Simulation summary

| Crystal | Symmetry | Case | Functional | Remark | Result | lab value |
|---|---|---|---|---|---|---|
| GaMgO4V | Imma, no. 74 | neutral Mg-site vacancy (v_Mg), simulation box of 28 atoms | LDA | - | DOS within ~0.4 eV of EF 0.406 states/eV per atom; near-EF spin polarization 71.50 %; net spin magnetisation per cell 5.305 μ_B; largest atomic spin magnetic moment 1.198 μ_B | - |
| CrNi14Cu | P4/mmm | neutral N interstitial, 32-atom cell | PBEsol | - | DOS within ~0.4 eV of EF 1.464 states/eV per atom; near-EF spin polarization -32.98 %; net spin magnetisation per cell 11.22 μ_B; largest atomic spin magnetic moment 0.738 μ_B | - |
| Mo2Se8VW | P3m1, no. 156 | Ta atom occupying a Mo lattice site (Ta_Mo) (site 2 of 2), 1 in every 6 substituted | BEEF-vdW | - | DOS within ~0.4 eV of EF 0.278 states/eV per atom; near-EF spin polarization -10.01 %; net spin magnetisation per cell 2.944 μ_B; largest atomic spin magnetic moment 1.018 μ_B | - |
| Mo2Nb2Si10Ta | Fmmm, no. 69 | neutral Mo-site vacancy (VMo), simulation box of 45 atoms | HISS | - | DOS within ~0.4 eV of EF 0.271 states/eV per atom | - |
| rock salt MnN | - | - | PBEsol | not the ground state | DOS within ~0.4 eV of EF 0.620 states/eV per atom; near-EF spin polarization -21.55 %; largest atomic spin magnetic moment 2.409 μ_B | MnN (θ, tetragonally distorted rocksalt, I4/mmm): ordered moment = 3.3 μB (for Mn, 298 K, neutron powder diffraction) |
| Ba2Mg17 | R-3m | K substituting for Ba, 1 in 4 | PBEsol | - | DOS within ~0.4 eV of EF 0.517 states/eV per atom | - |
| CoIr2Zn | Cm, no. 8 | In atom occupying a Zn lattice site (InZn), 1 in every 9 substituted | r2SCAN | - | DOS within ~0.4 eV of EF 0.697 states/eV per atom; near-EF spin polarization -36.47 %; net spin magnetisation per cell 25.13 μ_B; largest atomic spin magnetic moment 2.143 μ_B | - |
| AgO4S | P-1, no. 2 | Br atom occupying a S lattice site (BrS), 1 in every 6 substituted | PBEsol | - | DOS within ~0.4 eV of EF 0.313 states/eV per atom | - |
| CuPd2Sn | P4/mmm, no. 123 | neutral Sn-site vacancy (VSn), simulation box of 32 atoms | HSE06 | doubtful: the average over energy may be far from the value at the Fermi level itself, and can even change the other way | DOS within ~0.4 eV of EF 0.258 states/eV per atom | - |
| PRu2SiSr | I4mm, no. 107 | neutral Sr-site vacancy (VSr), simulation box of 25 atoms | PBEsol | - | DOS within ~0.4 eV of EF 0.479 states/eV per atom | - |
| Ru2CoNi2Al5 | P4/mmm | - | r2SCAN+rVV10 | - | DOS within ~0.4 eV of EF 0.429 states/eV per atom; near-EF spin polarization 6.69 %; largest atomic spin magnetic moment 0.717 μ_B | - |
| AsB5Ga2N6 | Cm, no. 8 | - | PBEsol | - | DOS within ~0.4 eV of EF 0.025 states/eV per atom | - |
| Mo2P3 | P-6m2, no. 187 | - | HSE06 | - | DOS within ~0.4 eV of EF 0.157 states/eV per atom | - |
| As3La8PtTe4 | R-3m, no. 166 | S atom occupying a Te lattice site (STe) (site 1 of 2), 1 in every 8 substituted | PBEsol | - | DOS within ~0.4 eV of EF 0.578 states/eV per atom | - |
| Ce4CoLa2Sn2 | Amm2, no. 38 | - | PBEsol | - | DOS within ~0.4 eV of EF 3.223 states/eV per atom; near-EF spin polarization 33.01 %; highest Γ-point phonon frequency of the simulation cell 158.5 1/cm; largest atomic spin magnetic moment 0.582 μ_B | - |
| Ba3NaNb2O9 | P-3m1, no. 164 | - | r2SCAN | - | DOS within ~0.4 eV of EF 0.660 states/eV per atom | - |
| BaIr | P63/mmc, no. 194 | neutral Ir-site vacancy (VIr) (site 2 of 2), simulation box of 32 atoms | HSE06 | - | DOS within ~0.4 eV of EF 0.914 states/eV per atom | - |
| C4HfNbTa2 | Pmm2, no. 25 | Sn atom occupying a Ta lattice site (SnTa) (site 2 of 2), 1 in every 8 substituted | HSE12 | - | DOS within ~0.4 eV of EF 0.210 states/eV per atom | - |
| GeSn | R3m, no. 160 | Sb atom occupying a Sn lattice site (SbSn) (site 1 of 4), 1 in every 16 substituted | PBEsol | - | DOS within ~0.4 eV of EF 0.161 states/eV per atom | - |
| Pt4V | C2/m, no. 12 | Hf atom occupying a vanadium lattice site (Hf_V), 1 in every 6 substituted | PBEsol | - | DOS within ~0.4 eV of EF 1.125 states/eV per atom | - |
| Pt4Sr3Zn4 | Immm, no. 71 | - | HSE12s | doubtful | DOS within ~0.4 eV of EF 0.283 states/eV per atom | - |
| N5Nb4V | P-6m2, no. 187 | H atom occupying a N lattice site (H_N) (site 2 of 3), 1 in every 20 substituted | r2SCAN | - | DOS within ~0.4 eV of EF 0.233 states/eV per atom | - |
| ScIn2Hf4N7 | C2/m | - | LDA | - | DOS within ~0.4 eV of EF 0.171 states/eV per atom | - |
| CoPTa4 | I422, no. 97 | As atom occupying a P lattice site (AsP), 1 in every 4 substituted | r2SCAN+SOC | - | DOS within ~0.4 eV of EF 0.566 states/eV per atom | - |